Calculated properties

With r2SCAN+rVV10, we obtain for Rb2Ba(CO3)2 (R-3m, #166) a crystal density of 3.84 g/cm³, a decomposition energy (negative if stable) of 29 meV per atom and a cohesive energy of the solid of 5.47 eV per atom.
With r2SCAN+rVV10, we obtain for the (21-30) surface of BiInO2 (P63/mmc) a surface energy γ of 1.02 J m-2.
Calculations on monoclinic rubidium tantalate with HSE06 yield a calculated VBM–CBM gap of 5.16 eV.
Calculations on Ba7Sn3O2 (Cmmm, #65) with r²SCAN yield a formation enthalpy of -1.41 eV per atom.
With r2SCAN+U, we obtain for ZnAl2O4 spinel (Fd-3m) a bulk modulus B0 of 213 GPa. In experiments on it, the bulk modulus is 201.7 GPa.
With r²SCAN, we obtain for Gd3ScO6 (Cmc21) a crystal density of 7.23 g/cm³, a decomposition energy (negative if stable) of 58 meV per atom and a cohesive energy of the solid of 7.02 eV per atom.
Calculations on BeCdPb2As4 (I-42m, #121) with Boltzmann equation in r2SCAN+rVV10 yield a ratio of coherence conductivity κc to total lattice thermal conductivity κL at 300 K (BTE with the r2SCAN functional) of 0.69 % and a r2SCAN BTE mode-averaged phonon linewidth normalized by frequency at 300 K of 0.85 %.
With HSE06, we obtain for ScBe3As3 (R-3, #148) a calculated VBM–CBM gap of 0.47 eV.